Computed values

Formula & Symmetry & Method & Result \\
\hline
Ce₂Ge₂NTi₂ & I4/mmm, No. 139 & DFT (PBE) & largest atomic magnetic moment 0.71 Bohr magnetons; spontaneous magnetization 0.00 T; magnitude of the spin polarisation P at the Fermi energy 0.0 %; magnetic energy difference ΔE = E_other − EFM (lowest-energy other order) -1 meV per magnetic atom \\
La₄LiNiO₈ & Cmmm, No. 65 & r²SCAN+U & largest atomic magnetic moment 0.89 Bohr magnetons; spontaneous magnetization 0.00 T; magnetic energy difference ΔE = E_other − EFM (lowest-energy other order) -1 meV per magnetic atom \\
F₆KMoV & Pmmm, No. 47 & r²SCAN+U+rVV10 & largest atomic magnetic moment 2.25 Bohr magnetons; spontaneous magnetization 0.00 T; magnetic energy difference ΔE = E_other − EFM (lowest-energy other order) -61 meV per magnetic atom \\
Ac₂MnO₆Pb & P2₁/c, No. 14 & HSE06 hybrid DFT & largest atomic magnetic moment 2.69 Bohr magnetons; spontaneous magnetization 0.00 T; magnetic energy difference ΔE = E_other − EFM (lowest-energy other order) -5 meV per magnetic atom \\